First-principles data

orthorhombic ScAsTe (Pnma); r2SCAN+D4; E_f: -1.1 eV/atom
rhombohedral ZnAlSbTe (R3m); r2SCAN+rVV10; E_f: -0.4 eV/atom
orthorhombic MnPd3Cu4 (Immm); r2SCAN meta-GGA; E_f: -0.2 eV/atom
monoclinic Sm2PdO4 (P21/c); r2SCANh; E_f: -2.9 eV/atom
trigonal PdAu2 (P-3m1); r2SCAN meta-GGA; E_f: -0.1 eV/atom
rhombohedral Li2MnV3O8 (R3); HSE06 hybrid DFT; E_f: -2.5 eV/atom
rhombohedral NaScTe2 (R-3m); r2SCAN meta-GGA; E_f: -1.4 eV/atom
trigonal MnFeGe (P-3m1); r2SCAN meta-GGA; E_f: -0.1 eV/atom